Hf2 Se6 Zr1 (P-3m1, #164), Se-site P (PSe) (site 2 of 3), 4.17% P by r2SCANh (remark: doubtful) => M_tot per cell 0.499 μ_B, maximum local spin moment 0.065 μ_B
Cd1 O8 W2 Zn1 (P2, #3), neutral H interstitial (H_i), 24-atom cell by LAK => M_tot per cell 1 μ_B, maximum local spin moment 0.786 μ_B
Al1 In1 N2 (P3m1, #156), neutral N vacancy (VN) (next to 1 Al and 3 In), 36-atom cell by WC (remark: doubtful) => M_tot per cell 0.000 μ_B, maximum local spin moment 0.000 μ_B
beta-Si3N4 (P63/m), Al substituting for Si, 1 in 12 by PBEsol (remark: doubtful) => M_tot per cell 0.416 μ_B, maximum local spin moment 0.049 μ_B
alpha-quartz BeF2 (P3121), Li substituting for Be, 16.7% Li by WC => M_tot per cell 1 μ_B, maximum local spin moment 0.189 μ_B
Cd5 Se1 Te4 (R3m, #160), Te-site Sb (SbTe) (site 1 of 4), 25% Sb by r2SCAN (remark: doubtful) => M_tot per cell 0.173 μ_B, maximum local spin moment 0.057 μ_B
In2AlGaAs3Sb (Pm), neutral Sb vacancy, 32-atom cell by PBEsol (remark: doubtful) => M_tot per cell 0.493 μ_B, maximum local spin moment 0.071 μ_B
Co1 F4 Mn1 (Cmm2, #35), F-site S (SF) (next to 2 Co and 1 Mn), 1 in 16 by PBE => M_tot per cell 1.01 μ_B, maximum local spin moment 4.553 μ_B